## MgGa2O4 (Cmce)
MACE-MPA-0 (machine-learned potential) results
polycrystalline shear modulus in the Voigt-Reuss-Hill approximation: 63.48 GPa
aggregate Young's modulus Y (VRH): 161.5 GPa
Poisson's ratio ν<sub>H</sub> in the Hill approximation: 0.272
longitudinal sound speed in the polycrystalline material: 6.513 km s⁻¹
polycrystalline shear wave velocity: 3.643 km s⁻¹
θ<sub>D</sub>^el: 538.1 K

## H5NCl2 (Imm2), +3.6% shear strain between [010] and [001]
LDA results
conduction-band effective mass: 0.44 mₑ

## BaLaSn2O6 (P4/mmm)
PBEsol results
formation enthalpy: -2.28 eV per atom

## Pt2Ag3 (I4/mmm)
MACE-MPA-0 (machine-learned potential) results
mean atomic volume: 16.8 A^3/atom

## Mg<sub>2</sub>Sc<sub>2</sub>Co (I4/mmm), pressurized to 2 GPa
PBEsol results
remark: doubtful: the k-mesh, or the interpolation on it, may be too coarse
net magnetization: 0.11 Bohr magnetons per atom

## NiGaSe2 (Pmm2)
BLYP results
remark: doubtful: it includes the strain energy of another functional's geometry
energy relative to the I-42d ordering: 1.198 meV per atom

## Pb5S2SeTe2 (I4mm), at 1 GPa
r2SCAN results
mean atomic volume: 30.4 A^3/atom

## Mo<sub>3</sub>CAs (Cmcm)
LDA results
mean density of states in a window of roughly ±0.2 eV centred on E<sub>F</sub>: 0.747 states/eV per atom

## ZrPtSi (Pnma), +3.6% uniaxial strain along [100], other dimensions held
PBEsol results
E<sub>strain</sub>: 18.66 meV per atom
uniaxial stress σ (positive in tension): 9.875 GPa

## CrCo (P-6m2)
MEAM (force field) results
mean atomic volume: 11.3 A^3/atom

## Hg3ZnS2Se2 (Cmm2)
r²SCANh results
theoretical bandgap energy: 0.61 eV

## GaSiP (R3m)
HSE06 results
formation enthalpy: -0.32 eV per atom